First-principles data

[r2SCAN+rVV10+SOC] hexagonal tin beryllium sulfide SnBeS2 (P-6m2, #187) (remark: doubtful: it includes the strain energy of another functional's geometry): E_form = -0.69 eV/atom